First-principles data

Within DFT (PBEsol), MoCo4Al5 (P4/mmm) (-2.4% biaxial strain in the (001) plane) (remark: doubtful) is found to have an energy relative to the unstrained cell of 5.127 meV/atom.
Within DFT (r2SCAN), Zn3InAlS6 (R3) is found to have a formation energy of -0.98 eV/atom.
Within DFT (PBEsol), LiAgNaTaTe4 (P222) (on the lattice of LiAgCuTaTe4) (remark: doubtful) is found to have a mean electron effective mass of 1.50 m_e.
Within hybrid DFT (HSE06), NbZrSTe3 (P3m1) (remark: doubtful: it includes the strain energy of another functional's geometry) is found to have a formation energy of -0.85 eV/atom.
Within DFT (PBEsol), potassium hexabromostannate (Fm-3m) (on the lattice of K2SnCl6) is found to have a calculated band gap of 0.60 eV.
Cd5Cu (Pmmm) was studied in WC (remark: doubtful: it includes the strain energy of another functional's geometry), where its formation energy equals 0.04 eV/atom.
SrP (C2/m) was studied in optPBE-vdW (remark: doubtful: the average over energy may be far from the value at the Fermi level itself, and can even change the other way), where its density of states within about 0.2 eV of the Fermi level equals 0.545 states/eV per atom.
Within DFT (PBEsol), ScInPbCl6 (P312) is found to have a mean electron effective mass of 3.20 m_e.
Mn14CrCo (P4/mmm) was studied in PBEsol+DMFT, where its largest lasting moment of a d shell in the paramagnet equals 0.578 μB, its largest instantaneous moment of a d shell equals 2.105 μB and its mass enhancement of the quasiparticles equals 1.685.
Within GW (G0W0 from HSE06), Pb3CdSe4 (Amm2) (at 2 GPa) (remark: doubtful) is found to have an extinction coefficient at 589 nm of 0.872.
YMgAl4 (F-43m) was studied in DFT (PBEsol), where its volume equals 19.3 Å³/atom.
Sn2MnSe3S3 (Cm) (+1% biaxial strain in the (001) plane) was studied in r2SCAN+rVV10, where its longest distance from Se to its first shell of neighbours equals 2.674 Å.
CsClF6 (R-3m) was studied in DFT (PBEsol) (remark: doubtful: two programs disagree under PBEsol), where its refractive index at 193 nm equals 2.568 and its extinction coefficient at 193 nm equals 0.050.
Within hybrid DFT (HSE06), Sc4IrCu3 (P4/mmm) is found to have a lowest optical phonon at the zone centre (negative if imaginary) of 69.92 cm⁻¹.
Y3Co7Pt2 (R-3m) was studied in DFT (r2SCAN), where its lowest optical phonon at the zone centre (negative if imaginary) equals 45.32 cm⁻¹.
Within Stillinger-Weber (force field), Zn4HgS2Te3 (Cm) is found to have a shear modulus (Hill average) of 27.93 GPa, a Young's modulus (Hill average) of 74.51 GPa, a Poisson's ratio (Hill average) of 0.334, a longitudinal speed of sound in a polycrystal of 4.379 km/s, a transverse speed of sound in a polycrystal of 2.187 km/s and an elastic Debye temperature of 247.0 K.